Crystal, Space group, Method, Result
triclinic Cs3Pu2Cl8, P-1, r2SCAN+U, theoretical least direct gap 0.27 eV; theoretical band gap with spin-orbit coupling 0.25 eV
triclinic C14H14N4O6, P-1, r2SCAN with spin–orbit coupling, valence spin splitting 0.00 meV; valence spin splitting coefficient α 0.00 eV Å; conduction spin splitting 0.00 meV; conduction spin splitting coefficient α 0.00 eV Å
Ti2MoB2, P4/mbm, r²SCAN, "electrons per atom (filled shells, Ti 3d) 2.8; band centre from the Fermi level (filled shells, Ti 3d) -1.80 eV; electrons per atom (filled shells, Mo 4d) 5.2; band centre from the Fermi level (filled shells, Mo 4d) -1.92 eV; electrons per atom (filled shells, B 2p) 2.6; band centre from the Fermi level (filled shells, B 2p) -2.84 eV"
tetragonal GaAlTeO6, P42nm, r²SCAN, "electrons per atom (filled shells, Te 5s) 0.7; band centre from the valence band top (filled shells, Te 5s) -10.24 eV; electrons per atom (filled shells, Te 5p) 1.3; band centre from the valence band top (filled shells, Te 5p) -6.04 eV; electrons per atom (filled shells, O 2p) 5.0; band centre from the valence band top (filled shells, O 2p) -3.12 eV"